{"formula": "a free-standing (100) film of 8 cation layers cut from tetragonal (P42/nmc) HfO2", "case": "indexed on a 3.6 × 3.6 × 5.2 Å cell, 2×1 cell, bare", "xc": "r²SCAN on r²SCAN+rVV10 geometries", "remark": "not checked against measurements; the film left that phase as it relaxed, and what it became depends on the search", "excess energy per surface area (mean of both faces, relative to the crystal) [J/m²]": 1.344, "energy relative to the bulk monoclinic (P21/c) phase [meV per cation]": 533.2, "magnitude of the difference between its faces' vacuum levels [eV]": 0.00}